Calculated properties

C_O + H near the interface of amorphous Al$_2$O$_3$ on amorphous InGaZnO$_4$ (at a depth of 6.9 Å in amorphous InGaZnO$_4$ from interface 1) was studied in DFT-HSE06 (remark: one site in one model; includes a wider rearrangement of the stack; an unsure charge correction; the passivant doesn't stay bonded at the defect; its depth differs with its charge; not checked against measurements), where its binding energy of H relative to interstitial H at 4.7 Å into the amorphous InGaZnO$_4$, positive for bound, E$_F$ at the a-InGaZnO$_4$ VBM equals -0.20 eV, its H binding energy relative to interstitial H 4.7 Å into a-InGaZnO$_4$, positive if bound, E$_F$ at midgap of a-InGaZnO$_4$ equals -0.20 eV and its binding energy (positive if bound) relative to interstitial H 4.7 Å into the amorphous InGaZnO$_4$, Fermi level at the CBM of amorphous InGaZnO$_4$ equals -0.20 eV.